Within r2SCAN+rVV10, a neutral Sn atom on Ga's site in H-covered GaN(000$\bar{1}$) surface (three out of four top-layer atoms carry H, 1.05 nm² simulation cell) (remark: this method missed its lab check; the polar slab has an unscreened field) is found to have an E$_{seg}$(6→2), negative = favourable of -0.01 eV and a ΔE(6→4), negative when favorable of -0.13 eV. Within HSE06-D3(BJ)//r2SCAN+rVV10, a neutral Si atom on In's site in InAs(111)B-2×2 free of foreign adsorbates (in-plane supercell area 1.92 nm²) (remark: r2SCAN+rVV10 missed its lab check) is found to have an E$_{seg}$(6→2), negative = favourable of -0.39 eV and a ΔE(6→4), negative when favorable of 0.14 eV. A neutral Zn atom on Ga's site in H-covered GaN(000$\bar{1}$) surface (three out of four top-layer atoms carry H, 1.05 nm² simulation cell) was studied in r2SCAN+rVV10 (remark: this method missed its lab check; may include the trapping of the dopant's carrier; the polar slab has an unscreened field), where its E$_{seg}$(6→2), negative = favourable equals -0.55 eV and its ΔE(6→4), negative when favorable equals -0.11 eV.